crystal	symmetry	case	functional	remark	result
orthorhombic Mn1 O4 V1	Cmcm, #63	uniaxial ε_[100] = +3%, ε⊥ = 0	DFT-LDA	doubtful	energy difference ΔE with respect to the unstrained lattice 7.296 meV per atom
tetragonal In2 N5 Sc3	I4/mmm, #139	-3% biaxial (001) strain at constant perpendicular cell length	GGA-PBEsol	without LO-TO splitting	highest phonon wavenumber at q = 0 (without LO–TO splitting) 604 1/cm
tetragonal C5 Hf4 Nb1	I4/mmm, #139	-	GGA-PBEsol	-	average DOS within approximately ±0.2 eV of the Fermi level 0.210 states/eV per atom
cubic Hg1 Pt3	Pm-3m, #221	(111)-plane biaxial strain: +0.8%	DFT-LDA	-	lowest q = 0 optical phonon frequency ν_opt (minus sign if imaginary) 102.5 1/cm